Computed values

r2SCAN gives Mg₄IrAg₃ in P4/mmm, No. 123 a CIELAB lightness L* of 86, a color coordinate a* of 2, a CIELAB b* of 0.00 and a chroma C* of 2.

r2SCAN predicts that Nd₅Co₂₁B₄ in P6/mmm, No. 191 has a CIELAB lightness L* of 81, a color coordinate a* of 0.00, a CIELAB b* of 3 and a chroma C* of 3.

r2SCAN predicts that domeykite (Cu₃As) has a CIELAB lightness L* of 78, a color coordinate a* of 0.00, a CIELAB b* of 6 and a chroma C* of 6.

r2SCAN gives NbV₈Mo₃ in P3m1, No. 156 a CIELAB lightness L* of 83, a color coordinate a* of -1, a CIELAB b* of 1 and a chroma C* of 2.

r2SCAN predicts that FeRh₂Zn in Fm3̄m, No. 225 has a CIELAB lightness L* of 83, a color coordinate a* of 0.00, a CIELAB b* of -2 and a chroma C* of 2.

r2SCAN predicts that Ca₂Pd₂P in Immm, No. 71 has a CIELAB lightness L* of 77, a color coordinate a* of -1, a CIELAB b* of 11 and a chroma C* of 11.

r2SCAN+rVV10 gives CaGa2Bi2 in R-3m a CIELAB lightness L* of 76, a color coordinate a* of -2, a CIELAB b* of 0.00 and a chroma C* of 3.

r2SCAN gives Y₄RuZn₃ in P4/mmm, No. 123 a CIELAB lightness L* of 75, a color coordinate a* of 0.00, a CIELAB b* of 4 and a chroma C* of 4.

r2SCAN gives VRhSb in F-43m a CIELAB lightness L* of 74, a color coordinate a* of -6, a CIELAB b* of 2 and a chroma C* of 6.

r2SCAN gives MgRh2P2 in I4/mmm a CIELAB lightness L* of 76, a color coordinate a* of -7, a CIELAB b* of 5 and a chroma C* of 9.

r2SCAN+rVV10 predicts that Ag₂MgAlSe₄ in I4̄, No. 82 has a CIELAB lightness L* of 42, a color coordinate a* of 2, a CIELAB b* of -9 and a chroma C* of 9.

r2SCAN gives ErNi4Cd in F-43m a CIELAB lightness L* of 82, a color coordinate a* of 0.00, a CIELAB b* of 14 and a chroma C* of 14.

r2SCAN gives Ti₂Ge in I4/mcm, No. 140 a CIELAB lightness L* of 77, a color coordinate a* of 2, a CIELAB b* of 5 and a chroma C* of 5.

r2SCAN predicts that Rh₄Ir₅ in Immm, No. 71 has a CIELAB lightness L* of 91, a color coordinate a* of -1, a CIELAB b* of 1 and a chroma C* of 1.

r2SCAN predicts that LaMg₂SnN in P4/mmm, No. 123 has a CIELAB lightness L* of 73, a color coordinate a* of -2, a CIELAB b* of 1 and a chroma C* of 2.

r2SCAN predicts that La₂Cu₄Ga₃Si in P4̄m2, No. 115 has a CIELAB lightness L* of 78, a color coordinate a* of 0.00, a CIELAB b* of 2 and a chroma C* of 2.

r2SCAN+rVV10 predicts that AgSbTeSe in Cm, No. 8 has a CIELAB lightness L* of 80, a color coordinate a* of 1, a CIELAB b* of 7 and a chroma C* of 7.

r2SCAN predicts that Nb3Al3N in Fd-3m has a CIELAB lightness L* of 78, a color coordinate a* of 2, a CIELAB b* of 2 and a chroma C* of 3.

r2SCAN gives Sc4SnSe3 in I4/mmm a CIELAB lightness L* of 68, a color coordinate a* of 0.00, a CIELAB b* of 1 and a chroma C* of 1.

r2SCAN predicts that La₂IrAgGe₄ in Amm2, No. 38 has a CIELAB lightness L* of 75, a color coordinate a* of 1, a CIELAB b* of 2 and a chroma C* of 2.

r2SCAN predicts that Zr₁₀GaSb₆ in P3̄1m, No. 162 has a CIELAB lightness L* of 75, a color coordinate a* of 2, a CIELAB b* of 4 and a chroma C* of 5.

r2SCAN gives Ba3Cu3Si2 in R-3m a CIELAB lightness L* of 71, a color coordinate a* of -2, a CIELAB b* of 3 and a chroma C* of 4.

r2SCAN predicts that Mg₄AgAu₅ in P4/mmm, No. 123 has a CIELAB lightness L* of 94, a color coordinate a* of 0.00, a CIELAB b* of 1 and a chroma C* of 1.

r2SCAN predicts that TiMoAs₄ in Cm, No. 8 has a CIELAB lightness L* of 76, a color coordinate a* of 1, a CIELAB b* of -1 and a chroma C* of 1.